Formula & Space group & Case & Functional & Electronic density of states near the Fermi level (within about 0.4 eV) [states/eV per atom] \\
\hline
CoV$_5$ & Cmmm, no. 65 & neutral vanadium monovacancy (next to 4 Co and 4 V), supercell of 36 atoms & DFT (PBEsol) & 1.161 \\